Crystal	System	Method	Remark	Result
Si–O bond cleavage in Si(OH)3-OGa(OH)2(H2O) (gallium silicate cluster model) by HF with H3O⁺ in aqueous solution	3 additional explicit water molecules, 1 M preassociated etchant, associative pathway	ωB97M-V/SMD//B3LYP-D4	this method missed its lab check; the change with temperature is unreliable; the metal has fewer neighbors than in many solids, so may react far more easily than its film; the metal may hold too few waters; forms with a further bridge, which can be much lower, were left out	Gibbs energy barrier at 80 °C (largest rise from the reactants or any minimum reached first) 53.7 kJ/mol; log10 of the Eyring rate per bond in s⁻¹ (80 °C, 1 mol/L of preassociated etchant) 4.9
the aqueous cleavage of the Si-N bond of Si(NH2)F2-NH2 (a cluster model of silicon nitride) by water	3 further explicit waters, in pure water, associative path	ωB97M-V/SMD//B3LYP-D4	this method missed its lab check; the change with temperature is unreliable; ωB97M-V's Si-N barriers are far below those from measured etch rates	Gibbs energy barrier at 80 °C (largest rise from the reactants or any minimum reached first) 51.2 kJ/mol; log10 of the Eyring rate per bond in s⁻¹ (80 °C, in pure water) 5.3; Gibbs energy barrier at 160 °C (largest rise from the reactants or any minimum reached first) 65.9 kJ/mol; log10 of the Eyring rate per bond in s⁻¹ (160 °C, in pure water) 5.0
the aqueous cleavage of the Ge-Si bond of GeH(GeH3)(SiH3)-SiH3 (a cluster model of SiGe) by water	3 further explicit waters, in pure water, direct path with no adduct	ωB97M-V/SMD//B3LYP-D4	this method missed its lab check; the change with temperature is unreliable; ωB97M-V's barriers for Ge and SiGe are far above those from measured etch rates	Gibbs energy barrier at 80 °C (largest rise from the reactants or any minimum reached first) 204.1 kJ/mol; log10 of the Eyring rate per bond in s⁻¹ (80 °C, in pure water) -17.3; Gibbs energy barrier at 160 °C (largest rise from the reactants or any minimum reached first) 215.6 kJ/mol; log10 of the Eyring rate per bond in s⁻¹ (160 °C, in pure water) -13.0
aqueous oxidation of the Ge-H bond of GeH(GeH3)2-H (a cluster model of germanium) by H2O2 with NH3	3 additional explicit water molecules, 1 M preassociated etchant, single-step oxidation	ωB97M-V/SMD//B3LYP-D4	this method missed its lab check; the change with temperature is unreliable; B3LYP-D4 and ωB97M-V disagree, so the saddle may be misplaced; probably too high, as this functional overestimates saddles with a long O-O bond; ωB97M-V's barriers for Ge and SiGe are far above those from measured etch rates	Gibbs energy barrier at 80 °C (largest rise from the reactants or any minimum reached first) 164.9 kJ/mol; log10 of the Eyring rate per bond in s⁻¹ (80 °C, 1 mol/L of preassociated etchant) -11.5
aqueous cleavage of the Si-N bond of Si(NH2)2(OH)-NHSiH3 (a cluster model of silicon nitride) by water (helped by NH4⁺)	plus 3 explicit H2O, etchant conc. 1 M, proceeding associatively	ωB97M-V/SMD//B3LYP-D4	this method missed its lab check; the change with temperature is unreliable; ωB97M-V's Si-N barriers are far below those from measured etch rates	Gibbs energy barrier at 80 °C (largest rise from the reactants or any minimum reached first) 53.4 kJ/mol; log10 of the Eyring rate per bond in s⁻¹ (80 °C, 1 mol/L of etchant) 5.0
the aqueous cleavage of the Ge-H bond of GeH2(GeH3)-H (a cluster model of germanium) by HF	3 further explicit waters, etchant at 1 mol/L, direct path with no adduct	ωB97M-V/SMD//B3LYP-D4	this method missed its lab check; the change with temperature is unreliable; ωB97M-V's barriers for Ge and SiGe are far above those from measured etch rates	Gibbs energy barrier at 80 °C (largest rise from the reactants or any minimum reached first) 154.5 kJ/mol; log10 of the Eyring rate per bond in s⁻¹ (80 °C, 1 mol/L of etchant) -10.0
hydrolysis of the Si–N bond in the silicon nitride cluster model Si(OH)3-NH2 by water in aqueous solution	in neat water with 3 additional explicit waters, associative route	ωB97M-V/SMD//B3LYP-D4	this method missed its lab check; the change with temperature is unreliable; ωB97M-V's Si-N barriers are far below those from measured etch rates	Gibbs energy barrier at 80 °C (largest rise from the reactants or any minimum reached first) 63.5 kJ/mol; log10 of the Eyring rate per bond in s⁻¹ (80 °C, in pure water) 3.5; Gibbs energy barrier at 160 °C (largest rise from the reactants or any minimum reached first) 77.8 kJ/mol; log10 of the Eyring rate per bond in s⁻¹ (160 °C, in pure water) 3.6
the aqueous cleavage of the Si-H bond of Si(OH)3-H by F⁻	3 further explicit waters, etchant at 1 mol/L, associative path	ωB97M-V/SMD//B3LYP-D4	this method missed its lab check; the change with temperature is unreliable	Gibbs energy barrier at 80 °C (largest rise from the reactants or any minimum reached first) 85.3 kJ/mol; log10 of the Eyring rate per bond in s⁻¹ (80 °C, 1 mol/L of etchant) 0.3
the aqueous cleavage of the Si-N bond of SiF3-N(SiH3)2 (a cluster model of silicon nitride) by H3PO4 with H3O⁺	3 further explicit waters, etchant at 1 mol/L, its parts already together, associative path	ωB97M-V/SMD//B3LYP-D4	this method missed its lab check; the change with temperature is unreliable; ωB97M-V's Si-N barriers are far below those from measured etch rates	Gibbs energy barrier at 80 °C (largest rise from the reactants or any minimum reached first) 46.8 kJ/mol; log10 of the Eyring rate per bond in s⁻¹ (80 °C, 1 mol/L of preassociated etchant) 5.9; Gibbs energy barrier at 160 °C (largest rise from the reactants or any minimum reached first) 63.2 kJ/mol; log10 of the Eyring rate per bond in s⁻¹ (160 °C, 1 mol/L of preassociated etchant) 5.3
the aqueous cleavage of the Si-N bond of Si(OPO(OH)2)(OH)2-NHSiH3 (a cluster model of nitride in phosphoric acid) by HF2⁻	3 further explicit waters, etchant at 1 mol/L, associative path	ωB97M-V/SMD//B3LYP-D4	this method missed its lab check; the change with temperature is unreliable; ωB97M-V's Si-N barriers are far below those from measured etch rates	Gibbs energy barrier at 80 °C (largest rise from the reactants or any minimum reached first) 33.3 kJ/mol; log10 of the Eyring rate per bond in s⁻¹ (80 °C, 1 mol/L of etchant) 7.9
cleavage of the Ge–O bond by HCl in water for the Ge(OH)2F-OSiH3 cluster model of oxidized SiGe	3 additional explicit water molecules, 1 M preassociated etchant, associative pathway	ωB97M-V/SMD//B3LYP-D4	this method missed its lab check; the change with temperature is unreliable	Gibbs energy barrier at 80 °C (largest rise from the reactants or any minimum reached first) 36.3 kJ/mol; log10 of the Eyring rate per bond in s⁻¹ (80 °C, 1 mol/L of preassociated etchant) 7.5
hydrolytic cleavage of the silicon–oxygen bond of the SiO2 model compound Si(OH)F2-OSiH3 by H3O⁺ in aqueous acid	plus 3 explicit H2O, etchant conc. 1 M, proceeding associatively	ωB97M-V/SMD//B3LYP-D4	this method missed its lab check; the change with temperature is unreliable; probably too high, as the hydronium must stay beside the bond	Gibbs energy barrier at 80 °C (largest rise from the reactants or any minimum reached first) 85.5 kJ/mol; log10 of the Eyring rate per bond in s⁻¹ (80 °C, 1 mol/L of etchant) 0.2; Gibbs energy barrier at 160 °C (largest rise from the reactants or any minimum reached first) 102.3 kJ/mol; log10 of the Eyring rate per bond in s⁻¹ (160 °C, 1 mol/L of etchant) 0.6
the aqueous cleavage of the Al-Sb bond of Al(OH)2(H2O)-SbH2 (a cluster model of AlSb) by OH⁻	3 further explicit waters, etchant at 1 mol/L, hydrolysis	ωB97M-V/SMD//B3LYP-D4	this method missed its lab check; the change with temperature is unreliable; the metal has fewer neighbors than in many solids, so may react far more easily than its film; the metal may hold too few waters; ωB97M-V's barriers on metals are below measured ones	Gibbs energy barrier at 80 °C (largest rise from the reactants or any minimum reached first) 10.9 kJ/mol; log10 of the Eyring rate per bond in s⁻¹ (80 °C, 1 mol/L of etchant) 11.3
breaking of the Si–O bond in the SiO2 model compound Si(OH)3-OSiH3 by HF combined with ethanoic acid under aqueous conditions	3 additional explicit water molecules, 1 M preassociated etchant, associative pathway	ωB97M-V/SMD//B3LYP-D4	this method missed its lab check; the change with temperature is unreliable	Gibbs energy barrier at 80 °C (largest rise from the reactants or any minimum reached first) 57.8 kJ/mol; log10 of the Eyring rate per bond in s⁻¹ (80 °C, 1 mol/L of preassociated etchant) 4.3
H3PO4-mediated Si–N bond cleavage in the Si(OH)3-NH2 cluster model of SiN_x in water	1 further explicit water, etchant at 1 mol/L, associative path	ωB97M-V/SMD//B3LYP-D4	this method missed its lab check; the change with temperature is unreliable; ωB97M-V's Si-N barriers are far below those from measured etch rates	Gibbs energy barrier at 80 °C (largest rise from the reactants or any minimum reached first) 24.9 kJ/mol; log10 of the Eyring rate per bond in s⁻¹ (80 °C, 1 mol/L of etchant) 9.2; Gibbs energy barrier at 160 °C (largest rise from the reactants or any minimum reached first) 23.8 kJ/mol; log10 of the Eyring rate per bond in s⁻¹ (160 °C, 1 mol/L of etchant) 10.1
aqueous cleavage of the Hf-O bond of Hf(OH)3-OZr(OH)3 (a cluster model of doped or mixed HfO2) by H3PO4	microsolvated by 3 extra waters, 1 mol/L etchant, metal binds the entering ligand first	ωB97M-V/SMD//B3LYP-D4	this method missed its lab check; the change with temperature is unreliable; rough, as its top isn't a saddle; B3LYP-D4 and ωB97M-V disagree, so the saddle may be misplaced; the metal has fewer neighbors than in many solids, so may react far more easily than its film; the metal may hold too few waters; ωB97M-V's barriers on metals are below measured ones; forms with a further bridge, which can be much lower, were left out	Gibbs energy barrier at 80 °C (largest rise from the reactants or any minimum reached first, even off the path) 92.2 kJ/mol; log10 of the Eyring rate per bond in s⁻¹ (80 °C, 1 mol/L of etchant) -0.8; Gibbs energy barrier at 160 °C (largest rise from the reactants or any minimum reached first, even off the path) 95.6 kJ/mol; log10 of the Eyring rate per bond in s⁻¹ (160 °C, 1 mol/L of etchant) 1.4
aqueous cleavage of the Al-F bond of [AlF(H2O)4-F]⁺ by F⁻	microsolvated by 3 extra waters, 1 mol/L etchant, metal binds the entering ligand first	ωB97M-V/SMD//B3LYP-D4	this method missed its lab check; the change with temperature is unreliable; ωB97M-V's barriers on metals are below measured ones	Gibbs energy barrier at 80 °C (largest rise from the reactants or any minimum reached first) 66.8 kJ/mol; log10 of the Eyring rate per bond in s⁻¹ (80 °C, 1 mol/L of etchant) 3.0
Al–N bond cleavage by aqueous H3PO4 in [Al(OH)3–NH2]⁻ (a cluster model of AlN in alkaline solution)	microsolvated by 3 extra waters, 1 mol/L etchant, metal binds the entering ligand first	ωB97M-V/SMD//B3LYP-D4	this method missed its lab check; the change with temperature is unreliable; the metal has fewer neighbors than in many solids, so may react far more easily than its film; the metal may hold too few waters; ωB97M-V's barriers on metals are below measured ones	Gibbs energy barrier at 80 °C (largest rise from the reactants or any minimum reached first) 20.8 kJ/mol; log10 of the Eyring rate per bond in s⁻¹ (80 °C, 1 mol/L of etchant) 9.8; Gibbs energy barrier at 160 °C (largest rise from the reactants or any minimum reached first) 19.2 kJ/mol; log10 of the Eyring rate per bond in s⁻¹ (160 °C, 1 mol/L of etchant) 10.6
F⁻ attack on a Si(OSiH3)(OH)2-OSiH3 cluster representing SiO2 with Si–O bond rupture in aqueous medium	plus 3 explicit H2O, etchant conc. 1 M, proceeding associatively	ωB97M-V/SMD//B3LYP-D4	this method missed its lab check; the change with temperature is unreliable	Gibbs energy barrier at 80 °C (largest rise from the reactants or any minimum reached first) 78.9 kJ/mol; log10 of the Eyring rate per bond in s⁻¹ (80 °C, 1 mol/L of etchant) 1.2
wet-etch step in which aqueous F⁻ breaks the Si-C bond of the SiC or SiCO model cluster Si(OH)3-CH2SiH3	plus 2 explicit H2O, etchant conc. 1 M, proceeding associatively	ωB97M-V/SMD//B3LYP-D4	this method missed its lab check; the change with temperature is unreliable	Gibbs energy barrier at 80 °C (largest rise from the reactants or any minimum reached first) 126.8 kJ/mol; log10 of the Eyring rate per bond in s⁻¹ (80 °C, 1 mol/L of etchant) -5.9
aqueous cleavage of the Si-O bond of Si(C2H5)(OH)2-OSiH3 (a cluster model of a low-k film or a silane's monolayer) by water	in neat water with 3 additional explicit waters, associative route	ωB97M-V/SMD//B3LYP-D4	this method missed its lab check; the change with temperature is unreliable	Gibbs energy barrier at 80 °C (largest rise from the reactants or any minimum reached first) 122.0 kJ/mol; log10 of the Eyring rate per bond in s⁻¹ (80 °C, in pure water) -5.2; Gibbs energy barrier at 160 °C (largest rise from the reactants or any minimum reached first) 138.4 kJ/mol; log10 of the Eyring rate per bond in s⁻¹ (160 °C, in pure water) -3.7
cleavage of the Ge–O bond by HF in water for the GeF3-OSiH3 cluster model of oxidized SiGe	plus 3 explicit H2O, etchant conc. 1 M, proceeding associatively	ωB97M-V/SMD//B3LYP-D4	this method missed its lab check; the change with temperature is unreliable	Gibbs energy barrier at 80 °C (largest rise from the reactants or any minimum reached first) 45.1 kJ/mol; log10 of the Eyring rate per bond in s⁻¹ (80 °C, 1 mol/L of etchant) 6.2
Si-Si bond oxidation by HOCl in water (silicon cluster model SiH2(SiH3)-SiH3)	concerted oxidation with 3 additional explicit waters, etchant concentration 1 mol L⁻¹	ωB97M-V/SMD//B3LYP-D4	this method missed its lab check; the change with temperature is unreliable	Gibbs energy barrier at 80 °C (largest rise from the reactants or any minimum reached first) 124.3 kJ/mol; log10 of the Eyring rate per bond in s⁻¹ (80 °C, 1 mol/L of etchant) -5.5
Si–O bond cleavage in SiF3-OSi(OH)3 (a cluster model of SiO2) by H2SO4 in aqueous solution	3 additional explicit water molecules, 1 M preassociated etchant, associative pathway	ωB97M-V/SMD//B3LYP-D4	this method missed its lab check; the change with temperature is unreliable	Gibbs energy barrier at 80 °C (largest rise from the reactants or any minimum reached first) 70.8 kJ/mol; log10 of the Eyring rate per bond in s⁻¹ (80 °C, 1 mol/L of preassociated etchant) 2.4; Gibbs energy barrier at 160 °C (largest rise from the reactants or any minimum reached first) 88.8 kJ/mol; log10 of the Eyring rate per bond in s⁻¹ (160 °C, 1 mol/L of preassociated etchant) 2.2